First-principles data

1. Pca2_1 ZrO₂ (100) slab in vacuum (6 cation layers), c-axis polarization, (1×2) surface cell, unpassivated, 1 Hf on Zr sites in a 51 Å² cell, dopants in the second cation layer: r²SCAN on r²SCAN+rVV10 geometries (remark: not checked against measurements; the doped film is only metastable) solution energy (taking up monoclinic HfO2 and giving off monoclinic ZrO2) 0.033 eV per Hf, dopant-induced shift in the vacuum-level step ΔE_vac (dopant side minus far side) -0.02 eV